First-principles data

1. NV⁻ in 3C-SiC at (+2, +2, +2)% strain, 2.7% ¹³C and 7% ²⁹Si: r2SCAN hyperfine tensors number of nuclear memory qubits per defect 1.42
2. NV defect in diamond (charge state −1, back Si, 0.5% C-13, 2.5% Si-29): VASP (PBE) and PyCCE number of nuclear memory qubits per defect 0.166, T2,Ramsey 4.38 µs, T2 (Hahn echo) 1.92 ms
3. NV⁻ in 3C-SiC at (+1.5, −0.5, 0)% strain, 2.2% ¹³C and 1% ²⁹Si: our DFT code (PBE, 216 sites) and PyCCE number of nuclear memory qubits per defect 0.397, T2,Ramsey 1.61 µs, T2 (Hahn echo) 1.68 ms